DFT results

With r²SCAN+U+rVV10, we obtain for KAg2MnBr8 (potassium silver manganese bromide) in P-1 a layer net moment of 4 μB per formula unit, a layer thickness between outermost nuclei of 3.37 Å, a layer spacing in the crystal of 6.02 Å and a shortest contact between layers of 2.99 Å. With r²SCAN, we obtain for a carbon-for-gallium substitution paired with a nitrogen monovacancy (C_Ga–V_N) in wurtzite gallium(III) nitride in P63mc (remark: C_Ga–v_N can rearrange into a lower defect) a transition level above valence band (+4/+2) of -0.12 eV, a transition level above valence band (+2/+1) of 1.70 eV and a transition level above valence band (+1/0) of 2.57 eV. With HSE, we obtain for a carbon-for-phosphorus substitution (C_P) in AgIn3P2Te2 in P-4m2 a transition level above valence band (0/-1) of 0.05 eV and a transition level below conduction band (0/-1) of 0.68 eV. Calculations on a hydrogen interstitial (H_i) in Ba2CaTe3 (barium calcium telluride) in P-3m1 with HSE yield a transition level above valence band (+1/-1) of 1.11 eV and a transition level below conduction band (+1/-1) of 1.07 eV. With r²SCAN with HSE06 band edges, we obtain for a silver interstitial (Ag_i) in AgScS2 (silver scandium sulfide) in P-3m1 a transition level above valence band (+1/0) of 1.92 eV and a transition level below conduction band (+1/0) of 0.01 eV. Calculations on a hydrogen interstitial (H_i) in CuHg2AlSe4 (copper mercury aluminum selenide) in I-4 (growth conditions giving the lowest defect formation energy) with r²SCAN+rVV10 with HSE06 band edges yield a formation energy with Fermi level at valence band top (charge +1) of 0.78 eV, a formation energy with Fermi level at valence band top (charge 0) of 1.65 eV and a formation energy with Fermi level at valence band top (charge -1) of 3.09 eV. With r²SCAN with HSE06 band edges, we obtain for a molybdenum monovacancy (V_Mo) in Bi10Mo3O24 (bismuth molybdenum oxide) in C2 (Wyckoff 4c, x = 0.13, y = 0.96, z = 0.93) (remark: further charges may be stable; From another starting structure this defect rearranged the whole cell, so a lower form exists, its energies are upper limits, and its levels may be wrong) a transition level above valence band (-3/-6) of 2.09 eV and a transition level below conduction band (-3/-6) of 1.72 eV. Calculations on rhombohedral GST-427(0001) (Te termination above Sb, from the bulk band edges) with HSE yield an ionization energy of 4.49 eV. With r²SCAN, we obtain for the (201) surface of MgV6O15 in Cm (ending in MgO over O) a work function of 4.72 eV. With r²SCAN, we obtain for the (0001) surface of Cu2MnTi3S8 in R-3m (ending in half a plane of Mn over Cu) a surface energy of 0.58 J/m². Calculations on a disordered solid solution of V1.5Fe0.5O3 in C2/c with r²SCAN+U yield a mean nearest neighbour distances (V–O) of 2.02 Å and a mean nearest neighbour distances (Fe–O) of 2.05 Å. Calculations on a magnesium-for-indium substitution (Mg_In) in BiIn2GaS6 (bismuth indium gallium sulfide) in P21/m (Wyckoff 2e, fractional coordinates (0.24, 0.25, 0.78), defect formation energy minimized over allowed chemical potentials) with r²SCAN+rVV10 with HSE06 band edges (remark: further charges may be stable) yield a formation energy with Fermi level in mid gap of 0.20 eV. Calculations on NaPrO2 in I41/amd with r²SCAN with HSE06 band edges yield a p type limit above valence band of 0.81 eV and a n type limit below conduction band of 0.37 eV. With r²SCAN with HSE06 band edges, we obtain for a nitrogen-on-bromine antisite defect (N_Br) in Li6NBr3 in Ibca (Wyckoff position 8e at (0, 0.25, 0.14)) (remark: further charges may be stable) a zero phonon line (hole capture at charge -2) of 2.43 eV, a relaxation energy (hole capture at charge -2) of 0.84 eV, a mean phonon energy (hole capture at charge -2) of 55 meV, a lower bound on the Huang Rhys factor (hole capture at charge -2) of 15.3, a classical barrier to nonradiative capture (hole capture at charge -2) of 0.76 eV and an emission peak if radiative (hole capture at charge -2) of 1.59 eV. With r²SCAN, we obtain for the (001) surface of SrMg2O3 in Immm (ending in Mg over O, from the bulk band edges) an ionization energy of 4.62 eV. Calculations on the (0 0 1) surface plane of La-Ag-Zn compound La5AgZn4 in P4/mmm (La termination above Zn, La and Zn and, on the other side, Ag termination above La) with r²SCAN yield a mean surface energy of 1.00 J/m² and a mean tensile surface stress averaged over directions of 1.0 N/m.